Calculated properties

[MACE-MPA-0 (machine-learned potential)] Sc2Cu2In in P4/mbm, (100) surface, 14.3 Å film: surface energy = 1.28 J/m2
[PBEsol] (100) AgNi2Sn surface in Ama2, 8.8 Å film: surface energy = 1.11 J/m2
[r2SCAN+SOC] Ta3W2Mo in Cmmm, (010) surface, 20.3 Å film: surface energy = 2.99 J/m2
[r2SCAN+SOC] (110) FeB-type SiZr surface, 9.9 Å film: surface energy = 1.87 J/m2
[HISS] (110) Ag2V3 surface in I4/mmm, 6.4 Å film (remark: doubtful: it includes the strain energy of another functional's geometry): surface energy = 1.77 J/m2
[r2SCAN] Y6GaTe5 in C2/m, (010) surface, 12.8 Å film: surface energy = 0.69 J/m2
[BEEF-vdW] (110) Ag2InZr surface in Fm-3m, 7.1 Å film (remark: doubtful: it includes the strain energy of another functional's geometry): surface energy = 1.10 J/m2
[LDA] trigonal BaSi2 in P-3m1, (10-11) surface, 11.6 Å film (remark: doubtful: it includes the strain energy of another functional's geometry): surface energy = 0.67 J/m2
[LDA] (001) In2NiY surface in Cmcm, 10.9 Å film (remark: doubtful: it includes the strain energy of another functional's geometry): surface energy = 1.59 J/m2
[r2SCAN+SOC] (101) Ag2Br4Hg surface in I-42m, 5.4 Å film (remark: doubtful: it includes the strain energy of another functional's geometry): surface energy = 0.11 J/m2
[HISS] (100) BrF2KPb surface in Cmcm, 8.9 Å film (remark: doubtful: it includes the strain energy of another functional's geometry): surface energy = 0.29 J/m2
[EAM (force field)] (11-20) Co3Ni3Pd2 surface in R3m, 6.4 Å film: surface energy = 1.90 J/m2